formula; space group; functional; remark; energy of mixing from TaVMo2O11 and TaVW2O11 in the R3m structure [meV/atom]
MoO11TaVW; R3m, rhombohedral; HSE06; doubtful: it includes the strain energy of another functional's geometry; -0.567